Calculated properties

A surface Ru atom (bonded to H and 9 Ru; level with the adsorbate-free surface's top heavy atom; one of 2 alike) beside the adsorbed product of the step C5H5* → C5H4* + H* (earlier: Cp is adsorbed alone) on bare Ru(0001) surface (coverage = 0.99/nm2) was studied in PBEsol ΔSCF on r2SCAN+rVV10 geometries (remark: its lab check passed, but had no case like this; the product may have lower forms), where its EB(Ru 3d5/2) (EF = 0, calibrated to one experimental line) equals 279.71 eV and its Ru 3d5/2 core-level shift with respect to the substrate line equals -0.28 eV.